First-principles data

| Compound | Symmetry | Method | Shear modulus [GPa] | Young's modulus [GPa] |
|---|---|---|---|---|
| Pb2Mn3O8 | No. 12 | r2SCAN+U+rVV10 | 39 | 101 |
| AuRu11O48 | No. 1 | r2SCAN+rVV10 | 8 | 20 |
| V12IrGe3 | No. 47 | r2SCAN meta-GGA | 93 | 242 |
| Li3BiTe3 | No. 148 | r2SCAN+rVV10 | 15 | 39 |
| Ni3Ge2O5(OH)4 | P31m | r2SCAN+U+rVV10 | 27 | 72 |
| Ru2Be2Al | No. 127 | r2SCAN meta-GGA | 151 | 367 |
| TaPd5Be4 | No. 123 | r2SCAN meta-GGA | 85 | 222 |
| Ba2SrPd | No. 71 | r2SCAN meta-GGA | 9 | 21 |
| Sr23BeHf4O32 | Cmmm | r2SCAN meta-GGA | 55 | 137 |
| GdCuW2O8 | No. 2 | r2SCAN+U | 42 | 112 |
| YMn7O12 | No. 204 | r2SCAN meta-GGA | 80 | 212 |
| BaGa(BO3)F2 | No. 176 | r2SCAN meta-GGA | 43 | 109 |
| NiIrGe2 | No. 11 | r2SCAN meta-GGA | 80 | 208 |
| Fe3In | Pm-3m | r2SCAN meta-GGA | 36 | 98 |
| BaCu9Ge4 | No. 140 | r2SCAN meta-GGA | 60 | 154 |
| AgPS | Pnma | r2SCAN+rVV10 | 17 | 46 |